Simulation summary

Formula & System & Method & Remark & rms EPR linewidth ΔB$_{rms}$ (whole pattern, In, Ga and H hyperfine structure) [mT] & Standard deviation of the complete electron paramagnetic resonance line shape from hyperfine coupling to all indium, gallium and hydrogen nuclei but the single largest contributor [mT] & Spin participation ratio (as a fraction of a cell of about 170 atoms) \\
\hline
amorphous InGaZnO4 & O vacancy holding one H (charge 0; as H on metal; the missing O was bonded to 1 Ga and 2 Zn; nearest metals Ga at 1.9 Å, Zn at 1.9 Å, Zn at 2.2 Å, Zn at 3.4 Å and Ga at 3.8 Å) & r2SCAN meta-GGA & not checked against measurements; a learned potential made the glass; it may ionize in a larger cell; this form is never the stable one in HSE06 & 140.1 & 28.1 & 0.027 \\